{"formula": "amorphous Al2O3 with a surface OH density of 7.2 nm⁻²", "case": "surface Al atom (bonded to 4 O, and to F of the adsorbate; 1.1 Å below the adsorbate-free surface's top heavy atom) beside reacted HF (split into F (on Al) and H (on O)), coverage 0.90 per nm²", "xc": "r2SCAN ΔSCF on r2SCAN+rVV10 geometries", "remark": "its lab check passed, but had no case like this; one small patch, and a learned potential made the glass; the surface is metastable, as it has a lower form; other products may be lower", "Al 2p3/2 binding energy shift relative to the substrate peak [eV]": 0.79, "initial-state contribution to the Al 2p3/2 core-level shift relative to the substrate peak [eV]": 0.27, "Al 2p3/2 core-level shift from the substrate line (final-state part only) [eV]": 0.52}
{"formula": "clean (110)-oriented RuAl surface", "case": "Al atom (bonded to 2 C and Cl, and to 2 Ru and Al of the surface) of intact adsorbed AlMe2Cl, coverage 1.00 per nm²", "xc": "RPBE ΔSCF on r2SCAN+rVV10 geometries", "remark": "not checked against measurements; at best metastable, as a reacted form is lower", "Al 2p3/2 XPS chemical shift vs. gas-phase Al(CH3)2Cl (its Al bonded to 2 C and Cl), corrected by adding the work function of the surface without the adsorbate [eV]": -2.80}